First-principles data

1. TiSSe, iron substitutional on titanium in a sheet, 14.3% Fe doping: LDA (remark: doubtful) E_vac − E_VBM 6.3 eV